Computed values

## AlCl adsorbed on the Ni(111) surface
rev-vdW-DF2 results
remark: this method missed its lab check on binding energies
harmonic-oscillator adsorption free energy at 10 Pa, 200 °C: -1.78 eV
harmonic-oscillator adsorption free energy at 10 Pa, 300 °C: -1.55 eV
harmonic-oscillator adsorption free energy at 10 Pa, 400 °C: -1.32 eV

## cyclo-CH(CH2CH3)CH2CH2CH2CH2CH2 adsorbed on Ru(0001)
rev-vdW-DF2 results
remark: this method missed its lab check on binding energies
harmonic-oscillator adsorption free energy at 10 Pa, 200 °C: 0.27 eV
harmonic-oscillator adsorption free energy at 10 Pa, 300 °C: 0.53 eV
harmonic-oscillator adsorption free energy at 10 Pa, 400 °C: 0.79 eV

## BCl3 adsorbed on the W(110) surface
rev-vdW-DF2 results
remark: this method missed its lab check on binding energies
harmonic-oscillator adsorption free energy at 10 Pa, 200 °C: -0.84 eV
harmonic-oscillator adsorption free energy at 10 Pa, 300 °C: -0.58 eV
harmonic-oscillator adsorption free energy at 10 Pa, 400 °C: -0.33 eV

## cod adsorbed on Rh(111), cod: 1,5-cyclooctadiene
r²SCAN+rVV10//rev-vdW-DF2 results
remark: the same calculation in rev-vdW-DF2 missed its lab check on binding energies; the slab's lower magnetic state isn't used
harmonic-oscillator adsorption free energy at 10 Pa, 200 °C: -1.21 eV
harmonic-oscillator adsorption free energy at 10 Pa, 300 °C: -0.91 eV
harmonic-oscillator adsorption free energy at 10 Pa, 400 °C: -0.61 eV

## ZnF2 adsorbed on the Mo(110) surface
optB88-vdW//rev-vdW-DF2 results
remark: the same calculation in rev-vdW-DF2 missed its lab check on binding energies; an adsorbate has partly split; some starts fell apart, so it may be short-lived
harmonic-oscillator adsorption free energy at 10 Pa, 200 °C: -1.68 eV
harmonic-oscillator adsorption free energy at 10 Pa, 300 °C: -1.45 eV
harmonic-oscillator adsorption free energy at 10 Pa, 400 °C: -1.23 eV

## BH2N(C(CH3)(NCH(CH3)2))(CH(CH3)2) on Cu(111)
rev-vdW-DF2 results
remark: this method missed its lab check on binding energies
harmonic-oscillator adsorption free energy at 10 Pa, 200 °C: 0.49 eV
harmonic-oscillator adsorption free energy at 10 Pa, 300 °C: 0.82 eV
harmonic-oscillator adsorption free energy at 10 Pa, 400 °C: 1.14 eV

## H2 adsorbed on Si-terminated hexagonal MoSi2(10-11)
r²SCAN+rVV10//rev-vdW-DF2 results
remark: the same calculation in rev-vdW-DF2 missed its lab check on binding energies
harmonic-oscillator adsorption free energy at 10 Pa, 200 °C: 0.62 eV
harmonic-oscillator adsorption free energy at 10 Pa, 300 °C: 0.75 eV
harmonic-oscillator adsorption free energy at 10 Pa, 400 °C: 0.88 eV

## Si2Cl6 on the Co/Si-terminated (110) surface of CoSi2
optB88-vdW//rev-vdW-DF2 results
remark: the same calculation in rev-vdW-DF2 missed its lab check on binding energies
harmonic-oscillator adsorption free energy at 10 Pa, 200 °C: 0.57 eV
harmonic-oscillator adsorption free energy at 10 Pa, 300 °C: 0.83 eV
harmonic-oscillator adsorption free energy at 10 Pa, 400 °C: 1.08 eV

## AlH2Br adspecies on the Al termination of Al3Ta(110)
optB88-vdW//rev-vdW-DF2 results
remark: the same calculation in rev-vdW-DF2 missed its lab check on binding energies
harmonic-oscillator adsorption free energy at 10 Pa, 200 °C: -0.78 eV
harmonic-oscillator adsorption free energy at 10 Pa, 300 °C: -0.51 eV
harmonic-oscillator adsorption free energy at 10 Pa, 400 °C: -0.25 eV

## SiH4 adspecies on the Si termination of TaSi2(10-12)
r²SCAN+rVV10//rev-vdW-DF2 results
remark: the same calculation in rev-vdW-DF2 missed its lab check on binding energies; some starts fell apart, so it may be short-lived
harmonic-oscillator adsorption free energy at 10 Pa, 200 °C: 0.25 eV
harmonic-oscillator adsorption free energy at 10 Pa, 300 °C: 0.50 eV
harmonic-oscillator adsorption free energy at 10 Pa, 400 °C: 0.74 eV

## SiF2 adsorbed on the Ir(211) surface
optB88-vdW//rev-vdW-DF2 results
remark: the same calculation in rev-vdW-DF2 missed its lab check on binding energies
harmonic-oscillator adsorption free energy at 10 Pa, 200 °C: -2.02 eV
harmonic-oscillator adsorption free energy at 10 Pa, 300 °C: -1.77 eV
harmonic-oscillator adsorption free energy at 10 Pa, 400 °C: -1.52 eV

## Al(N(CH3)2)F2 on the Al/Ni-terminated NiAl(110) surface
r²SCAN+rVV10//rev-vdW-DF2 results
remark: the same calculation in rev-vdW-DF2 missed its lab check on binding energies
harmonic-oscillator adsorption free energy at 10 Pa, 200 °C: -1.16 eV
harmonic-oscillator adsorption free energy at 10 Pa, 300 °C: -0.87 eV
harmonic-oscillator adsorption free energy at 10 Pa, 400 °C: -0.59 eV

## NH3 on CsCl-structured RuSi(110), mixed Ru/Si termination
RPBE//rev-vdW-DF2 results
remark: the same calculation in rev-vdW-DF2 missed its lab check on binding energies
harmonic-oscillator adsorption free energy at 10 Pa, 200 °C: 0.62 eV
harmonic-oscillator adsorption free energy at 10 Pa, 300 °C: 0.84 eV
harmonic-oscillator adsorption free energy at 10 Pa, 400 °C: 1.05 eV

## W(CH3)6 adsorbed on Si-terminated tetragonal WSi2(112)
r²SCAN+rVV10//rev-vdW-DF2 results
remark: the same calculation in rev-vdW-DF2 missed its lab check on binding energies
harmonic-oscillator adsorption free energy at 10 Pa, 200 °C: 0.66 eV
harmonic-oscillator adsorption free energy at 10 Pa, 300 °C: 0.91 eV
harmonic-oscillator adsorption free energy at 10 Pa, 400 °C: 1.16 eV

## Sc(Me-amd)Cp2 adsorbed on Al/Sc-terminated Al3Sc(111), Me-amd: N,N'-dimethylacetamidinate
r²SCAN+rVV10//rev-vdW-DF2 results
remark: the same calculation in rev-vdW-DF2 missed its lab check on binding energies
harmonic-oscillator adsorption free energy at 10 Pa, 200 °C: 0.24 eV
harmonic-oscillator adsorption free energy at 10 Pa, 300 °C: 0.55 eV
harmonic-oscillator adsorption free energy at 10 Pa, 400 °C: 0.86 eV

## Al(CH3)ClI adsorbed on Al-terminated γ-TiAl(110)
RPBE//rev-vdW-DF2 results
remark: the same calculation in rev-vdW-DF2 missed its lab check on binding energies; some starts fell apart, so it may be short-lived
harmonic-oscillator adsorption free energy at 10 Pa, 200 °C: 0.39 eV
harmonic-oscillator adsorption free energy at 10 Pa, 300 °C: 0.66 eV
harmonic-oscillator adsorption free energy at 10 Pa, 400 °C: 0.93 eV